First-principles data

Q: What does r2SCAN+rVV10 give for a Br atom (in Br3Si; bonded to Si) of reacted SiBr4 (split into Br3Si (on Hf and O) and Br (on Hf)) on hydroxylated m-HfO2(-111) slab with 2.3 singly coordinated and 2.3 bridge-bonded OH groups per nm² of surface (coverage 0.76 × 10¹⁴ cm⁻²) (remark: other products may be lower)?
A: The interatomic distance between bonded Br and Si atoms is 2.32 Å and the height h above the top non-H atom of the adsorbate-free slab is 2.9 Å.